Simulation summary

According to r2SCAN shifted to the HSE06 gap, Na3Sr2SbO6 (C2/m) has a static refractive index n(0) of 1.74, an ε_inf of 3.04, an index of refraction at 589 nm of 1.77, a long-wavelength birefringence of 0.043, an optical birefringence at 589 nm of 0.046 and an Abbe number of 34. At the r2SCAN+rVV10 shifted to the HSE06 gap level, AgSe3I (Pmna) shows a static refractive index n(0) of 2.72, an ε_inf of 7.39, an index of refraction at 589 nm of 3.07, a long-wavelength birefringence of 0.513, an optical birefringence at 589 nm of 0.718 and a photon energy hν at the 1 per micron onset of direct absorption of 2.53 eV. According to r2SCAN+rVV10 shifted to the HSE06 gap, Sr4As2Se (Fd-3m) has a static refractive index n(0) of 2.29, an ε_inf of 5.23, an index of refraction at 589 nm of 2.54, a photon energy hν at the 1 per micron onset of direct absorption of 2.61 eV, a calculated energy difference ΔE (absorption onset minus band gap) of 1.02 eV and a photon energy hν at the 10 per micron onset of direct absorption of 2.83 eV. At the r2SCAN+rVV10 shifted to the HSE06 gap level, Ag3SbCl8 (C222) shows a static refractive index n(0) of 1.99, an ε_inf of 3.96, an index of refraction at 589 nm of 1.86, a long-wavelength birefringence of 0.056, an optical birefringence at 589 nm of 0.412 and a photon energy hν at the 1 per micron onset of direct absorption of 1.47 eV. According to r2SCAN+rVV10 shifted to the HSE06 gap, Cs3NaBe2Cl8 (P-3m1) has a static refractive index n(0) of 1.64, an ε_inf of 2.69, an index of refraction at 589 nm of 1.66, a long-wavelength birefringence of 0.009, an optical birefringence at 589 nm of 0.009 and an Abbe number of 54. According to r2SCAN+U shifted to the HSE06 gap, Mn4SnH2Si4B2O18 (P-1) has a static refractive index n(0) of 1.68, an ε_inf of 2.82, an index of refraction at 589 nm of 1.70, a long-wavelength birefringence of 0.018, an optical birefringence at 589 nm of 0.018 and an Abbe number of 60. Experimentally, CaSO4 (anhydrite, Cmcm) has a refractive index of 1.575, an electronic permittivity of 2.5 (polycrystal, optical frequencies) and a size of the birefringence of 0.044 (at 589 nm). According to r2SCAN shifted to the HSE06 gap, barite-type CaSO4 has a static refractive index n(0) of 1.67, an ε_inf of 2.77, an index of refraction at 589 nm of 1.68, a long-wavelength birefringence of 0.023, an optical birefringence at 589 nm of 0.024 and an Abbe number of 79. At the r2SCAN shifted to the HSE06 gap level, Na2BaNpF8 (I-4m2) shows a static refractive index n(0) of 1.48, an ε_inf of 2.20, an index of refraction at 589 nm of 1.49, a long-wavelength birefringence of 0.007, an optical birefringence at 589 nm of 0.007 and an Abbe number of 81.